First-principles data

According to rev-vdW-DF2, Ti4SiC2As (space group P-6m2) has a formation energy of -0.91 eV per atom.
According to DFT-LDA, Mg3Cu2In (space group P4/mmm) ((001) in-plane biaxial strain of +1.5%) has a density of states within about 0.2 eV of the Fermi level of 0.300 states/eV per atom.
According to DFT (r2SCAN), RbLaSTe (space group R3m) has a density of 4.464 g/cm³, a mean distance to the nearest neighbour of 3.153 Å, a lattice constant a of 4.506 Å, a lattice constant c of 24.37 Å and a mean distance from the Rb site to its 6 nearest neighbours of 3.548 Å.
At the PBEsol+D3 level, Al6PAs5 (space group C222) ((001) in-plane biaxial strain of +1.5%) shows a calculated smallest direct gap of 1.176 eV.
According to DFT-LDA, P2S (space group C2/m) (remark: doubtful: it relaxed to a cell whose proportions differ from the given one's by over 8%) has a volume of 19.5 Å³ per atom.
At the DFT (r2SCAN) level, Al4N2PSb (space group Pm) (+1% [001] uniaxial strain) shows a density of states within about 0.2 eV of the Fermi level of 0.106 states/eV per atom, an energy relative to the unstrained cell of 0.644 meV/atom and a uniaxial stress, positive in tension of 1.305 GPa.
At the hybrid DFT (HSE06) level, Y2BiO2 (space group I4/mmm) shows a volume of 20.1 Å³ per atom.
According to DFT (r2SCAN), Nb3W5 (space group Cmmm) has a density of states within about 0.2 eV of the Fermi level of 0.441 states/eV per atom.
According to BEEF-vdW, ordered IrGa0.2Al0.8 (space group P4/mmm) has a density of states within about 0.2 eV of the Fermi level of 0.385 states/eV per atom.
According to PET-MAD-S 1.6 (machine-learned potential), Sn2Pt2S7Te (space group Cm) (+1.8% [001]/[010] shear strain) has a lowest optical phonon at the zone centre (negative if imaginary) of 70.16 cm⁻¹.
According to hybrid DFT (HSE06), RaPbSe2 (space group R-3m) has a density of 7.139 g/cm³, a mean distance to the nearest neighbour of 3.209 Å, a lattice constant a of 4.601 Å, a lattice constant c of 22.50 Å and a mean distance from the Pb site to its 6 nearest neighbours of 3.164 Å.
At the DFT (PBEsol) level, Ta2NbV2N5 (space group P3m1) shows a volume of 9.8 Å³ per atom.